With r²SCAN, we obtain for tetragonal CdPd9Mn2 [P4/mmm, no. 123] a magnetization M of 0.00 μ_B/atom.
Calculations on mattagamite (cobalt ditelluride) with r2SCAN+rVV10 yield a mass density of 7.90 g/cm^3, a cohesive energy per atom of 3.53 eV/atom and a DOS at the Fermi level of 0.256 per eV per atom. Measurements on it find a density of 8 g/cm³ (marcasite, from X-ray cell) and a cohesive energy of 3.1 eV per atom (marcasite, atomization enthalpy at 298 K, emf cell).